HISS predicts that K2Li2HfS4 (No. 12) (at the lattice parameters of K2Li2HfSe4) (remark: doubtful) has a hole mass (harmonic mean over directions) of 0.803 m_e.
r2SCAN predicts that beta-tellurium(VI) oxide has a hole mass (harmonic mean over directions) of 3.266 m_e.
revTPSS gives Cs5AuO2Te (No. 123) (-0.75% strain applied along the [001] axis) (remark: doubtful) a hole mass (harmonic mean over directions) of 1.843 m_e.
LAK predicts that gamma-lead tetragermanate (+3.6% axial strain along [100] at fixed cross-section) (remark: doubtful) has a hole mass (harmonic mean over directions) of 2.873 m_e.
r²SCAN+rVV10 predicts that C6H4ClN3 (No. 2) (pressure: 0.5 GPa) (remark: doubtful) has a hole mass (harmonic mean over directions) of 4.060 m_e.
PBEsol gives BaAl4S7 (No. 15) (remark: doubtful) a hole mass (harmonic mean over directions) of 1.022 m_e.
PBEsol+SOC gives Ca2Sr2SiGe (No. 115) (remark: doubtful) a hole mass (harmonic mean over directions) of 0.532 m_e.
r2SCAN gives CaGeSe2 (No. 227) a hole mass (harmonic mean over directions) of 0.987 m_e and a median energy of the optical transitions of 4.205 eV.
TASK gives Ruddlesden-Popper Ba2SnO4 (I4/mmm) (remark: doubtful) a hole mass (harmonic mean over directions) of 1.891 m_e.
r²SCAN+rVV10 predicts that C6H3Cl3 (No. 15) ((001) biaxial strain, ε = -0.8%) has a hole mass (harmonic mean over directions) of 1.812 m_e, an energy relative to the unstrained cell of 0.190 meV/atom and a mean in-plane stress, positive in tension of -0.267 GPa.
PBEsol gives YInAl2O6 (No. 8) a hole mass (harmonic mean over directions) of 1.738 m_e.
TASK predicts that BeCd2SSe2 (Cm) has a hole mass (harmonic mean over directions) of 0.445 m_e.
r²SCAN+rVV10 gives C11H12FAtN4O3 (No. 1) a hole mass (harmonic mean over directions) of 2.389 m_e.
rev-vdW-DF2 gives Ge2ZnO3 (No. 11) (at the lattice parameters of Sn2ZnO3) a hole mass (harmonic mean over directions) of 3.132 m_e.
MS-PBEl predicts that Cu3BrI2 (No. 44) has a hole mass (harmonic mean over directions) of 0.512 m_e.
optB88-vdW predicts that CsKIn2O2 (Cm) has a hole mass (harmonic mean over directions) of 1.392 m_e.
PBEsol gives half-Heusler TiPdGe a hole mass (harmonic mean over directions) of 0.836 m_e and an energy relative to the Pnma structure of 117.3 meV/atom.
LDA gives AgAuZnSiS4 (No. 82) a hole mass (harmonic mean over directions) of 0.886 m_e.
BLYP gives LaTlSeTe (No. 160) a hole mass (harmonic mean over directions) of 0.416 m_e, a shear modulus (Hill average) of 13.69 GPa, a Young's modulus (Hill average) of 34.26 GPa, an elastic constant C11 of 49.18 GPa and an elastic constant C12 of 15.06 GPa.
r2SCAN predicts that delafossite copper indium oxide (+1.5% [1-100]/[11-20] shear strain) (remark: doubtful) has a hole mass (harmonic mean over directions) of 2.923 m_e.
HLE17 predicts that Cu2Bi2ZrO4Se2 (No. 139) has a hole mass (harmonic mean over directions) of 0.902 m_e.
PBEsol predicts that BaAlCuS3 (No. 63) (remark: doubtful) has a hole mass (harmonic mean over directions) of 0.826 m_e.
LAK predicts that Ge6SnSe8 (No. 148) has a hole mass (harmonic mean over directions) of 1.034 m_e.
r²SCAN+D4 gives As4Te3S3 (Cm) (+2.4% biaxial strain in the (001) plane, other dimensions held) a hole mass (harmonic mean over directions) of 0.873 m_e.
rVV10 predicts that C9H8BrNS (No. 2) (pressure: 0.5 GPa) (remark: doubtful: the cells may differ in a second way, such as a distortion that only some of them made, so their differences needn't come from the stated change) has a hole mass (harmonic mean over directions) of 3.160 m_e.
MS1 gives tetragonal silicon(IV) sulfide (pressure: 3 GPa) a hole mass (harmonic mean over directions) of 1.089 m_e.
PBEsol predicts that SrCaNI (No. 186) (remark: doubtful) has a hole mass (harmonic mean over directions) of 5.757 m_e.
r2SCAN gives KGaS2 (potassium gallium disulfide) (No. 122) a hole mass (harmonic mean over directions) of 0.815 m_e.
PBEsol gives RbKCu2C4 (No. 115) (pressure: 4 GPa) a hole mass (harmonic mean over directions) of 3.042 m_e.
r²SCAN+D3(BJ) predicts that C6H12 (No. 14) (remark: doubtful) has a hole mass (harmonic mean over directions) of 2.542 m_e.
SCAN predicts that MgLaLuO4 (No. 39) (remark: doubtful) has a hole mass (harmonic mean over directions) of 1.859 m_e.
GLLB-SC gives ordered Mg0.5Hg0.5S (No. 11) a hole mass (harmonic mean over directions) of 0.515 m_e.